Simulation summary

orthorhombic Al4ZnAg3 (#71) / r2SCAN / density of states at the Fermi level: 0.29 per eV per atom
monoclinic C13H11BrO2 (#4) / r²SCAN+rVV10 / elastic constant C44: 2.8 GPa / elastic constant C55: 12.5 GPa / elastic constant C66: 4.4 GPa / elastic constant C15: 0.6 GPa / elastic constant C25: -0.3 GPa / elastic constant C35: 12.6 GPa